[HSE06] monoclinic ZrO₂ in #14, Li_{Zr}, charge -2, spin 1/2, about C1 symmetry, nucleus: Zr with 7 O at 2.03 to 2.25 Å, 2.17 Å from the atom with the most spin (remark: this charge is never the stable one; the isotropic part lacks core polarization): Zr-91 spin-dipolar hyperfine constant A_dip (A∥ = A_iso + 2A_dip) = 0.73 MHz